DFT results

[GGA-PBE] Ga4P3As (Cm), -3% uniaxial strain along [010]: cell volume per atom = 21.1 Å³/atom
[GGA-PBEsol] InGaPSb (Pmm2, orthorhombic), +0.8% equibiaxial strain in (010): cell volume per atom = 27.1 Å³/atom